TaNb2Al in P4/mmm by WC => energy of formation -0.16 eV per atom
Sn3SSe3Te2 in P3m1 by DFT (r2SCAN) (remark: doubtful: it includes the strain energy of another functional's geometry) => energy of formation -0.29 eV per atom
LiNbO3-type ZnGeO3 in R3c by hybrid DFT (HSE06) => energy of formation -1.61 eV per atom
Mg2Rh4ZnSi in P4/mmm by AM05 (remark: doubtful: it includes the strain energy of another functional's geometry) => energy of formation -0.64 eV per atom
Cd4S3Se in I4/mmm by DFT (r2SCAN) => energy of formation -0.72 eV per atom
MnCu2SnTe3Se in Cm by SevenNet-0 (machine-learned potential) => energy of formation -0.22 eV per atom
C4S6 in P21/c by r2SCAN+D3(BJ) => energy of formation 0.21 eV per atom
Pt2Zn2Ge in P-3m1 by SevenNet-0 (machine-learned potential) => energy of formation -0.46 eV per atom
YSc2AlO6 in R3 by DFT-PBEsol => energy of formation -3.36 eV per atom
Pt3B2 in R-3c by DFT (r2SCAN) => energy of formation -0.25 eV per atom
Cu9Sn2Rh in Immm by DFT-PBEsol => energy of formation 0.02 eV per atom
Cd2Zn4S3Se3 in P3m1 by r2SCAN+SOC => energy of formation -0.83 eV per atom
In2AlGaNAs3 in Cm by DFT (LDA) => energy of formation -0.31 eV per atom
cesium strontium iodide (CsSrI3) in Cmcm by DFT-PBEsol => energy of formation -1.85 eV per atom
Ag2ZnSiS2TeSe in Cm by r2SCAN+SOC => energy of formation -0.43 eV per atom
KLaIn2I5Cl in P1 by DFT (LDA) (remark: doubtful: it includes the strain energy of another functional's geometry) => energy of formation -1.37 eV per atom
TlIn3H4S4 in P1 by DFT (LDA) (remark: doubtful: it includes the strain energy of another functional's geometry) => energy of formation -0.32 eV per atom
Ba3Mg2As4 in C2/m by DFT (LDA) (remark: doubtful: it includes the strain energy of another functional's geometry) => energy of formation -1.01 eV per atom
RbCsTl2BrCl3 in Pm by PET-OMAD-S (machine-learned potential) => energy of formation -1.44 eV per atom
strontium zincate (SrZnO2) in P4/mmm by WC => energy of formation -2.01 eV per atom
CuPt3Cd8 in Pm-3m by hybrid DFT (HSE06) => energy of formation -0.20 eV per atom
Cs3RbMg4Bi4 in I4mm by DFT-PBEsol => energy of formation -0.51 eV per atom
RhPt2Zn4 in I4/mmm by AM05 (remark: doubtful: it includes the strain energy of another functional's geometry) => energy of formation -0.39 eV per atom
In4GaAs3Sb2 in Cm by DFT (r2SCAN) => energy of formation -0.31 eV per atom
Na2AcYS4 in P2/m by hybrid DFT (HSE06) (remark: doubtful: it includes the strain energy of another functional's geometry) => energy of formation -1.99 eV per atom
Mg2Zn2SeTe3 in Cm by vdW-DF3-opt2 => energy of formation -0.70 eV per atom
SrCaAgBi in F-43m by PET-OMAD-S (machine-learned potential) => energy of formation -0.62 eV per atom
InSnCrF6 in P3 by TM (remark: doubtful: it includes the strain energy of another functional's geometry) => energy of formation -2.38 eV per atom
Ba2MgCu in R3m by SG4 => energy of formation 0.04 eV per atom
BaSrScSbO6 in Cm by MACE-MPA-0+D3(BJ) (machine-learned potential) => energy of formation -2.95 eV per atom
CuGaAl in F-43m by r2SCAN+rVV10 => energy of formation -0.16 eV per atom
Zn2Cd4SeTe5 in P3m1 by DFT (r2SCAN) => energy of formation -0.58 eV per atom